Computed values

SiTe2 (silicon ditelluride) (I-43m) by r2SCAN => B0 12 GPa
BaBiO3 (Pnnm) by HSE06 => computed band-gap energy 1.0 eV
NaCa3Dy2Ru6AlSi5 (P4mm) by r2SCAN => formation energy -0.7 eV/atom
NaTi2O3(0001) slab (P-3m1), a different cut by r2SCAN => surface formation energy 1.2 J/m²
Sc2Te2Se (Immm) by r2SCAN => computed band-gap energy 0.0 eV
CsTa2O2 (I4/mmm) by r2SCAN => computed band-gap energy 0.0 eV
BiCuP2Se6 (P-31c) by HSE06+D3 => net spin moment 0.0 μ_B/atom
Y2CdWO7 (Cmcm) by r2SCAN => net spin moment 0.0 μ_B/atom
Ba2Sr2Ca2H7Cl4F (Pccm) by HSE06 => computed band-gap energy 2.8 eV
LaCu2AlS4 (P3121) by HSE06 => computed direct band gap 2.08 eV, computed Eg (with SOC) 2.03 eV
Ag(BF4)F2 (P-1) by r2SCAN+rVV10 => B0 25 GPa
Sr2BeO3 (Cmce) by HSE06 => computed direct band gap 5.67 eV, computed Eg (with SOC) 5.56 eV
rock-salt cadmium(II) sulfide by r2SCANh => computed band-gap energy 1.3 eV; vs experimental value: CdS (wurtzite, P63mc): band gap = 2.45 eV
zinc orthosilicate-I by r2SCAN+rVV10 => mass density 4.29 g/cm³, signed distance to the hull of all other phases (positive above) -24 meV atom⁻¹, cohesive energy (E_coh) 5.09 eV/atom; vs experimental value: density = 3.9 g/cm³ (willemite)
Ta2Bi (P4/nmm) by r2SCAN => formation energy 0.0 eV/atom
chalcopyrite In0.5Ga0.5P by r2SCAN => ε_elec from r2SCAN 9.60
KW2O5 (Pnma) by r2SCAN => mass density 7.37 g/cm³, cohesive energy (E_coh) 5.91 eV/atom, electronic DOS g(EF) 0.135 per eV per atom
LaThNiCuSi2(0001) slab (P3m1), NM calculation by r2SCAN => surface formation energy 1.5 J/m²
AlPoI (Pmn21), Be on Al's site by the study of a defect (r2SCAN+rVV10, along one configuration coordinate) => Huang-Rhys factor of the defect 14.3
MgZn2S3 (Cmc21) by HSE06 => formation energy -1.2 eV/atom
pyrochlore Hg2Ta2O7 by r2SCAN => net spin moment 0.0 μ_B/atom
half-Heusler LiMgSb, H_{i} by r2SCAN+rVV10 => single-atom hydrogen binding energy in the host -1.63 eV, ΔV_rel(H_i) 2.8 Å3, change in total magnetic moment of the cell on adding one H atom 0.96 μB
MnPtAl (P63/mmc) by r2SCAN => formation energy -0.8 eV/atom
Mn17Ge3As4 (P4mm) by r2SCAN => maximum atomic magnetic moment μ_max 3.97 μB, saturation magnetization 0.15 T, unsigned degree of spin polarisation at EF 30 %, energetic preference for ferromagnetism over the lowest-lying alternative ordering -105 meV per magnetic atom
LiBeGaAs2(100) slab (P-4m2) by r2SCAN => surface formation energy 0.6 J/m²
Mn3Co3Bi2 (P-6m2) by r2SCAN => formation energy 0.2 eV/atom
LuYCl6 (Fdd2) by r2SCAN => mass density 3.13 g/cm³, signed distance to the hull of all other phases (positive above) 2 meV atom⁻¹, cohesive energy (E_coh) 4.63 eV/atom
NbO2(NO3) (P-1) by HSE06 => computed band-gap energy 3.9 eV
Ti4AlC3 (P63/mmc) by r2SCAN => G 149 GPa, elastic modulus 352 GPa
MgNiIn4Al4F30 (P-1) by a fit to the RPA's screening (on r2SCAN's bands) => screening parameter μ 1.43 Å⁻¹
Sc2MoSi2 (C2/m) by r2SCAN => mass density 4.49 g/cm³, signed distance to the hull of all other phases (positive above) 83 meV atom⁻¹, cohesive energy (E_coh) 5.28 eV/atom, electronic DOS g(EF) 0.30 per eV per atom
LiMgBN2 (I-4m2) by r2SCAN+rVV10 => formation energy -1.1 eV/atom